Calculated properties

Q: What does r2SCAN+rVV10 give for rutile-type zirconium oxide?
A: The density is 5.33 g/cm³ and the cohesive energy is 7.60 eV/atom.
Measurements on ZrO2 (monoclinic, P21/c) find a cohesive energy of 7.562 eV per atom (0 K). Measurements on ZrO2 (phase not stated) find a density of 6.1 g/cm³ (ceramic, approximate value).

Task: estimate the r2SCAN result for the (001) surface of Ba3SnO4 (space group P21/c) (remark: perhaps lowered by a distortion).
Answer: surface energy 0.52 J/m2

Q: What does r2SCAN give for Pr3TlN (space group Pm-3m)?
A: The bulk modulus is 78 GPa.

Task: estimate the r2SCAN+rVV10 result for Ag$_{2}$MgSnS$_{4}$ (space group I$\bar{4}$, tetragonal).
Answer: volume 23.6 Å³/atom

Task: estimate the derived from HSE06, and from the study of self-trapping (r2SCAN, with the carrier's self-interaction removed), with any spin-orbit correction result for karrooite (magnesium dititanate).
Answer: calculated band gap, with any spin-orbit shift, less the depth of the self-trapped electron's level 3.64 eV

Q: What does r2SCAN give for PdGa2 (space group Fm-3m)?
A: The calculated band gap is 0.00 eV.

Task: estimate the r2SCAN result for the Sc$_{5}$Ge$_{2}$ (110) surface (space group C2/c, monoclinic).
Answer: surface energy 1.38 J/m2

Q: What does r2SCAN+rVV10 give for CaTb2Zn3 (space group P4/mmm) (remark: 4f moments left out)?
A: The net moment is 0.00 μB/atom.